Relaxed structures from a DFT study of Cd on Al's site at the P core of the 30° Shockley partial in AlP (F-43m)

They can include metastable forms and reference structures, such as a clean host or a free molecule. Learned potentials proposed many of the starting structures, and made any amorphous part.

The defect in the dipole's cell (Al287CdP288, charge -3), relaxed in r2SCAN:
576
Lattice="20.7067 -18.9869 0.9243 19.6401 18.9869 -0.847 0 0 15.4947" pbc="T T T"
P 12.063 9.077 -0.373
Al 14.314 9.857 -0.254
Al 27.749 9.878 -0.294
P 16.597 5.912 -0.212
P 23.325 5.915 -0.173
Al 18.834 6.697 -0.174
Al 25.554 6.704 -0.223
P 18.816 9.07 -0.183
P 25.524 9.069 -0.221
Al 21.054 9.861 -0.174
P 14.341 12.236 -0.225
Al 23.295 13.028 -0.158
Al 23.391 3.547 -0.121
P 21.059 12.231 -0.134
Al 16.591 13.023 -0.147
P 16.646 15.395 -0.057
P 23.317 15.394 -0.074
Al 14.654 0.361 0.016
Al 18.895 16.202 -0.03
P 12.541 -0.517 0.121
Al 25.946 -2.759 0.21
Al 12.575 -2.833 0.285
P 30.56 -3.472 0.357
Al 10.372 -6.079 0.46
Al 30.541 -5.869 0.452
P 10.407 -3.769 0.485
P 8.106 -6.762 0.59
Al 5.906 -2.772 0.719
Al 32.83 -2.724 0.793
P 5.912 -0.405 0.956
P 39.754 -0.409 1.04
Al 3.764 0.418 0.979
Al 37.553 0.395 1.096
P 33 -0.368 1.181
P 4.074 2.783 1.178
Al 6.376 3.509 1.253
P 6.418 5.903 1.336
Al 33.311 3.613 1.424
P 33.352 5.973 1.468
Al 8.678 6.681 1.488
Al 10.939 9.892 1.542
P 11.02 2.682 1.568
P 31.083 2.92 1.574
P 13.209 5.901 1.628
Al 28.885 6.759 1.604
P 28.873 9.111 1.625
P 9.237 -0.633 1.705
Al 13.252 3.513 1.686
P 26.674 5.924 1.709
Al 15.453 6.69 1.711
P 15.446 9.069 1.694
Al 24.409 9.864 1.724
P 29.004 -0.418 1.846
P 17.803 2.759 1.802
P 24.513 2.758 1.822
Al 20.03 3.545 1.822
Al 26.732 3.554 1.76
P 19.97 5.916 1.769
Al 22.202 6.704 1.764
P 22.175 9.073 1.759
Al 17.69 9.857 1.752
P 17.706 12.231 1.791
P 24.405 12.228 1.762
Al 19.947 13.025 1.812
Al 11.376 0.327 1.93
Al 24.649 0.389 1.932
P 19.987 15.396 1.897
Al 22.227 16.206 1.88
P 15.784 -0.408 1.977
P 22.43 -0.406 1.963
Al 17.974 0.391 1.957
P 18.074 -16.217 2.134
Al 20.31 -15.415 2.099
P 20.334 -3.561 2.097
Al 15.866 -2.774 2.115
Al 22.564 -2.773 2.1
P 20.385 -13.041 2.17
Al 22.63 -12.253 2.179
Al 15.939 -12.239 2.23
P 22.654 -9.878 2.2
Al 18.175 -9.085 2.206
Al 24.902 -9.099 2.245
P 18.156 -6.717 2.187
P 24.893 -6.723 2.211
Al 20.387 -5.929 2.167
P 13.676 -3.622 2.22
P 27.095 -3.557 2.185
Al 29.335 -2.733 2.225
Al 31.061 0.646 2.172
P 15.945 -9.874 2.256
Al 13.697 -5.971 2.266
Al 27.137 -5.928 2.277
P 29.403 -9.907 2.374
Al 11.484 -9.14 2.375
P 11.486 -6.803 2.394
P 31.666 -6.699 2.419
Al 9.258 -2.92 2.363
Al 6.997 -5.962 2.542
Al 33.926 -5.942 2.627
P 7.004 -3.608 2.614
P 33.977 -3.568 2.716
Al 36.247 -2.785 2.814
Al 7.284 0.304 2.824
P 2.658 -0.405 2.884
Al 0.478 0.407 2.933
P 36.449 -0.418 3.019
Al 34.234 0.36 3.112
P 7.547 2.681 3.178
P 34.383 2.751 3.326
P 9.816 5.847 3.441
Al 32.24 6.755 3.426
Al 9.836 3.433 3.458
Al 30.032 3.685 3.546
P 29.994 6.032 3.538
Al 12.059 6.678 3.543
P 12.064 9.075 3.499
Al 25.555 6.717 3.649
Al 14.314 9.861 3.621
Al 27.755 9.891 3.575
P 14.421 2.75 3.665
P 27.855 2.761 3.688
Al 16.654 3.538 3.722
P 16.599 5.914 3.662
P 23.328 5.92 3.7
Al 18.837 6.699 3.7
P 18.82 9.072 3.69
P 25.529 9.082 3.651
Al 21.058 9.864 3.7
P 14.337 12.242 3.651
P 21.067 12.235 3.737
Al 16.588 13.025 3.731
Al 23.304 13.035 3.712
Al 27.967 0.374 3.818
P 21.164 2.757 3.771
Al 23.387 3.55 3.751
P 16.641 15.399 3.827
P 23.34 15.403 3.785
P 12.414 -0.429 3.938
P 19.09 -0.403 3.909
P 25.747 -0.404 3.896
Al 14.607 0.378 3.87
Al 21.302 0.388 3.888
Al 18.893 16.203 3.851
P 21.411 -16.207 4.029
Al 23.67 -15.413 4.041
Al 19.202 -2.771 4.026
Al 16.965 -15.427 4.086
P 23.744 -13.037 4.117
Al 19.272 -12.255 4.115
P 19.292 -9.881 4.139
Al 21.529 -9.092 4.134
P 21.517 -6.72 4.111
Al 17.032 -5.929 4.127
Al 23.756 -5.934 4.134
P 16.984 -3.563 4.063
P 23.704 -3.564 4.057
Al 12.524 -2.793 4.12
Al 25.941 -2.764 4.091
P 17.039 -13.052 4.152
Al 26.007 -12.275 4.183
P 26.034 -9.887 4.192
Al 14.829 -9.093 4.208
P 14.813 -6.735 4.204
P 28.296 -6.699 4.237
P 30.57 -3.463 4.227
P 12.6 -9.878 4.309
Al 28.285 -9.092 4.288
Al 10.355 -5.985 4.319
Al 30.543 -5.866 4.324
P 10.34 -3.645 4.315
P 8.111 -6.744 4.458
Al 5.936 -2.76 4.585
Al 32.862 -2.754 4.658
P 6.011 -0.392 4.719
Al 3.831 0.405 4.792
Al 31.121 0.646 4.765
P 39.731 -0.408 4.942
Al 37.522 0.392 4.995
P 4.094 2.775 5.036
P 33.182 -0.432 5.08
Al 6.396 3.498 5.107
P 6.426 5.895 5.192
Al 33.333 3.619 5.288
P 33.361 5.978 5.341
Al 8.687 6.667 5.349
Al 10.939 9.89 5.414
P 11.021 2.708 5.462
P 31.125 2.901 5.46
P 13.213 5.909 5.505
Al 28.883 6.782 5.488
P 28.871 9.136 5.504
P 9.121 -0.539 5.601
Al 13.253 3.524 5.574
Al 26.725 3.564 5.611
P 19.971 5.916 5.644
P 26.674 5.936 5.579
Al 15.457 6.695 5.586
Al 22.203 6.706 5.637
P 15.45 9.074 5.567
P 22.178 9.075 5.633
Al 17.695 9.86 5.625
Al 24.411 9.87 5.598
P 24.407 12.234 5.634
P 17.801 2.759 5.681
P 24.508 2.763 5.691
Al 20.031 3.543 5.699
P 17.715 12.234 5.662
Al 19.959 13.031 5.683
Al 22.258 16.213 5.747
P 15.721 -0.4 5.841
P 22.419 -0.409 5.838
P 29.181 -0.355 5.753
Al 11.225 0.34 5.827
Al 17.936 0.389 5.821
Al 24.627 0.393 5.812
P 20.012 15.402 5.766
P 18.067 -16.219 6.01
Al 20.306 -15.418 5.975
P 20.384 -13.043 6.045
Al 20.389 -5.931 6.042
P 20.334 -3.564 5.973
Al 15.838 -2.767 5.985
Al 22.562 -2.775 5.975
Al 22.629 -12.252 6.054
Al 15.947 -12.239 6.104
P 15.951 -9.878 6.131
P 22.656 -9.875 6.074
Al 18.179 -9.086 6.081
Al 24.904 -9.092 6.115
P 18.159 -6.719 6.062
P 24.902 -6.713 6.083
Al 13.674 -5.928 6.133
Al 27.147 -5.911 6.148
P 13.626 -3.566 6.077
P 27.12 -3.534 6.056
Al 29.365 -2.696 6.098
P 29.407 -9.918 6.24
Al 9.211 -2.759 6.232
Al 11.469 -9.08 6.251
P 11.451 -6.723 6.27
P 31.664 -6.7 6.292
Al 6.997 -5.949 6.413
Al 33.924 -5.942 6.509
P 7.005 -3.602 6.484
P 33.968 -3.567 6.612
Al 36.236 -2.78 6.698
P 2.747 -0.398 6.738
Al 7.271 0.36 6.654
Al 0.543 0.4 6.795
P 36.412 -0.409 6.93
Al 34.198 0.412 7.045
P 7.528 2.725 7.06
P 34.39 2.783 7.209
Al 9.824 3.453 7.341
P 9.814 5.864 7.317
Al 32.235 6.759 7.291
Al 30.007 3.641 7.395
P 29.999 6.001 7.4
Al 12.059 6.683 7.422
P 12.067 9.08 7.374
P 14.417 2.756 7.546
P 16.599 5.917 7.538
Al 25.557 6.719 7.525
P 25.531 9.087 7.526
Al 14.318 9.859 7.495
Al 27.754 9.912 7.452
P 14.346 12.238 7.523
Al 27.986 0.42 7.636
P 21.168 2.758 7.647
P 27.824 2.784 7.551
Al 16.651 3.54 7.601
Al 23.393 3.552 7.627
P 23.329 5.923 7.575
Al 18.838 6.702 7.574
P 18.822 9.076 7.564
Al 21.061 9.869 7.574
P 21.073 12.241 7.612
Al 16.597 13.025 7.601
Al 23.312 13.042 7.588
P 25.77 -0.395 7.744
P 16.658 15.397 7.692
P 23.354 15.412 7.666
Al 18.912 16.203 7.718
P 12.348 -0.405 7.803
P 19.085 -0.403 7.761
Al 14.56 0.384 7.759
Al 21.297 0.388 7.757
P 21.426 -16.21 7.895
Al 23.685 -15.421 7.901
P 16.972 -3.563 7.924
P 23.712 -3.56 7.928
Al 19.192 -2.771 7.894
Al 16.977 -15.421 7.967
P 17.044 -13.047 8.029
P 23.751 -13.043 7.985
Al 19.277 -12.252 7.992
Al 26.01 -12.272 8.04
P 19.297 -9.88 8.013
Al 21.534 -9.09 8.009
P 21.521 -6.718 7.985
Al 17.025 -5.928 7.993
Al 23.761 -5.932 8.006
Al 12.485 -2.763 8.01
Al 25.949 -2.757 7.958
P 26.034 -9.885 8.057
Al 14.823 -9.088 8.071
P 14.803 -6.729 8.055
P 28.294 -6.699 8.106
P 30.56 -3.472 8.104
P 12.59 -9.866 8.168
Al 28.284 -9.09 8.15
Al 10.324 -5.894 8.211
Al 30.541 -5.869 8.198
P 10.27 -3.533 8.219
P 8.105 -6.722 8.337
Al 5.958 -2.764 8.46
Al 32.83 -2.725 8.541
P 6.112 -0.394 8.599
Al 3.908 0.402 8.673
P 39.782 -0.409 8.798
P 32.996 -0.369 8.931
Al 37.574 0.393 8.85
P 4.096 2.778 8.909
Al 6.377 3.543 8.977
P 6.42 5.931 9.062
Al 33.311 3.614 9.168
P 33.354 5.974 9.207
Al 8.68 6.701 9.215
P 10.998 2.707 9.335
P 31.084 2.922 9.32
Al 28.887 6.775 9.349
Al 10.942 9.899 9.288
P 13.209 5.906 9.382
P 15.45 9.074 9.442
P 28.872 9.13 9.369
Al 13.238 3.516 9.455
Al 26.733 3.56 9.506
P 19.972 5.918 9.517
P 26.677 5.933 9.454
Al 15.453 6.694 9.463
Al 22.204 6.708 9.511
P 22.179 9.078 9.506
Al 17.694 9.862 9.499
Al 24.412 9.874 9.472
P 17.715 12.237 9.538
P 24.41 12.238 9.513
P 29.004 -0.419 9.593
P 17.803 2.761 9.555
P 24.514 2.761 9.568
Al 20.031 3.547 9.572
Al 19.959 13.033 9.558
P 20.014 15.405 9.644
Al 22.262 16.215 9.625
P 15.755 -0.403 9.681
P 22.431 -0.406 9.704
Al 17.953 0.39 9.676
Al 24.649 0.392 9.677
Al 20.322 -15.42 9.846
P 20.333 -3.56 9.84
Al 15.829 -2.769 9.849
Al 22.563 -2.773 9.845
Al 11.22 0.341 9.76
P 18.085 -16.219 9.882
P 20.392 -13.046 9.918
Al 22.636 -12.257 9.926
P 22.658 -9.881 9.948
P 18.157 -6.717 9.929
Al 20.387 -5.929 9.912
P 13.625 -3.59 9.928
P 27.097 -3.557 9.932
Al 31.059 0.647 9.919
Al 15.941 -12.238 9.975
P 15.947 -9.874 9.997
Al 18.176 -9.085 9.951
Al 24.905 -9.1 9.987
P 24.895 -6.724 9.957
Al 13.675 -5.939 9.993
Al 27.139 -5.929 10.023
Al 29.336 -2.733 9.971
P 29.405 -9.892 10.108
Al 11.464 -9.069 10.112
P 11.442 -6.709 10.129
P 31.669 -6.693 10.165
Al 7 -5.942 10.298
Al 9.229 -2.748 10.255
Al 33.929 -5.939 10.373
P 7.012 -3.592 10.377
P 33.981 -3.565 10.462
Al 36.252 -2.784 10.559
P 2.774 -0.394 10.608
Al 7.235 0.399 10.582
P 9.306 -0.502 10.72
Al 0.559 0.398 10.668
P 36.453 -0.417 10.763
Al 34.236 0.361 10.857
P 7.494 2.769 10.922
P 34.387 2.752 11.069
Al 9.795 3.497 11.197
P 9.8 5.901 11.172
Al 32.238 6.759 11.156
P 12.067 9.085 11.247
Al 30.031 3.686 11.291
P 29.993 6.034 11.28
Al 12.055 6.689 11.294
Al 27.756 9.895 11.325
P 14.419 2.745 11.419
P 27.855 2.761 11.433
P 16.6 5.917 11.412
P 23.328 5.92 11.446
Al 18.837 6.701 11.447
Al 25.556 6.718 11.396
P 18.821 9.075 11.438
P 25.529 9.083 11.399
Al 14.317 9.867 11.368
Al 21.059 9.867 11.447
P 14.341 12.247 11.397
P 21.165 2.757 11.518
Al 16.645 3.541 11.474
Al 23.387 3.55 11.497
P 21.068 12.238 11.487
Al 16.593 13.029 11.476
Al 23.306 13.038 11.464
P 23.345 15.408 11.547
P 12.502 -0.456 11.599
P 19.084 -0.402 11.631
P 25.745 -0.405 11.642
Al 14.639 0.367 11.619
Al 21.297 0.387 11.625
Al 27.965 0.374 11.564
P 16.648 15.402 11.571
Al 18.901 16.206 11.591
P 21.43 -16.212 11.773
Al 16.971 -15.428 11.831
Al 23.688 -15.423 11.78
P 16.975 -3.562 11.788
P 23.704 -3.566 11.803
Al 19.193 -2.769 11.762
Al 25.94 -2.766 11.838
P 17.041 -13.051 11.897
P 23.754 -13.044 11.861
Al 19.275 -12.255 11.861
Al 26.012 -12.266 11.923
P 19.293 -9.881 11.884
P 26.036 -9.88 11.937
Al 14.826 -9.087 11.941
Al 21.532 -9.092 11.881
P 14.806 -6.728 11.922
P 21.517 -6.72 11.857
Al 17.027 -5.927 11.862
Al 23.757 -5.937 11.881
Al 12.52 -2.77 11.875
P 12.598 -9.874 12.019
Al 28.288 -9.089 12.032
P 28.298 -6.697 11.983
P 30.571 -3.461 11.974
Al 10.348 -5.946 12.114
Al 30.545 -5.863 12.071
P 8.111 -6.74 12.213
P 10.319 -3.603 12.17
Al 5.947 -2.767 12.343
Al 32.863 -2.752 12.403
P 6.078 -0.394 12.518
Al 31.118 0.647 12.511
Al 3.882 0.401 12.581
P 39.755 -0.404 12.661
Al 37.538 0.393 12.729
P 33.18 -0.43 12.823
P 4.088 2.777 12.795
Al 6.369 3.542 12.86
P 6.42 5.927 12.948
Al 33.333 3.62 13.028
P 33.36 5.978 13.074
Al 8.685 6.683 13.101
P 10.954 2.815 13.161
P 31.124 2.902 13.205
Al 28.881 6.77 13.234
P 28.871 9.12 13.248
Al 10.94 9.895 13.162
Al 13.208 3.514 13.307
P 13.212 5.909 13.251
P 26.671 5.929 13.325
Al 15.451 6.697 13.333
P 15.449 9.076 13.314
Al 24.405 9.856 13.347
P 17.805 2.758 13.426
P 24.506 2.759 13.438
Al 20.032 3.543 13.446
Al 26.723 3.558 13.357
P 19.97 5.914 13.39
Al 22.201 6.701 13.384
P 22.171 9.068 13.38
Al 17.693 9.86 13.372
P 17.712 12.234 13.409
P 24.393 12.216 13.388
Al 19.954 13.029 13.431
P 29.179 -0.356 13.499
P 20 15.401 13.515
Al 22.242 16.212 13.5
P 15.776 -0.41 13.579
P 22.411 -0.41 13.581
Cd 11.127 0.305 13.593
Al 17.968 0.388 13.564
Al 24.621 0.389 13.557
Al 20.314 -15.42 13.718
P 20.328 -3.562 13.713
Al 15.854 -2.774 13.726
Al 22.558 -2.776 13.719
P 18.073 -16.218 13.755
P 20.388 -13.044 13.791
Al 22.634 -12.254 13.798
Al 15.945 -12.236 13.846
P 22.658 -9.877 13.821
Al 18.176 -9.083 13.823
P 18.154 -6.717 13.802
P 24.902 -6.716 13.832
Al 20.385 -5.929 13.785
P 13.654 -3.594 13.804
P 27.119 -3.537 13.804
Al 29.364 -2.697 13.845
P 15.947 -9.873 13.869
Al 24.907 -9.095 13.866
Al 13.691 -5.947 13.871
Al 27.148 -5.914 13.897
P 29.406 -9.905 13.991
Al 11.482 -9.133 13.98
P 11.485 -6.794 13.992
P 31.665 -6.696 14.04
Al 6.984 -5.984 14.167
Al 9.206 -2.892 14.186
Al 33.924 -5.939 14.256
P 6.972 -3.64 14.257
P 33.968 -3.565 14.357
Al 36.236 -2.777 14.44
P 2.72 -0.398 14.484
Al 0.523 0.402 14.533
Al 7.067 0.374 14.563
P 36.413 -0.406 14.661
Al 34.198 0.415 14.784
P 7.488 2.733 14.806
P 9.105 -0.647 14.947
P 34.387 2.787 14.954
Al 32.24 6.736 15.035
Al 9.804 3.457 15.064
Al 30.006 3.634 15.142
P 9.798 5.871 15.078
P 29.999 5.992 15.146
Al 12.05 6.678 15.162
P 14.412 2.735 15.275
P 27.822 2.78 15.298
Al 16.641 3.534 15.339
Al 27.983 0.416 15.384
P 21.168 2.755 15.394
P 19.091 -0.403 15.521
P 25.765 -0.397 15.491
Al 21.3 0.386 15.51
P 21.419 -16.209 15.647
Al 19.199 -2.771 15.642
Al 16.975 -15.418 15.709
Al 23.676 -15.417 15.658
P 23.749 -13.04 15.736
Al 19.274 -12.25 15.735
P 21.517 -6.717 15.73
Al 17.031 -5.931 15.742
P 16.983 -3.566 15.672
P 23.707 -3.56 15.674
P 17.04 -13.043 15.773
Al 26.01 -12.274 15.806
P 19.292 -9.877 15.758
P 26.034 -9.887 15.815
Al 14.826 -9.096 15.818
Al 21.531 -9.089 15.754
P 14.811 -6.736 15.805
Al 23.758 -5.932 15.753
P 12.601 -9.898 15.909
Al 28.285 -9.094 15.908
P 28.294 -6.702 15.858
